DFT results

Compound	System	Method	Remark	Energy relative to the polar Pca21 film [meV per formula unit]
monoclinic (P21/c) HfO2 with Sr on 3.12% of the cation sites and compensating vacancies on 1.56% of the O sites	clamped to the polar phase's (111) plane at -1% biaxial strain, in its own lowest orientation, one quasi-random Hf31SrO63 cell	DFT-r2SCAN	not checked against measurements; the monoclinic phase is strongly distorted	19.9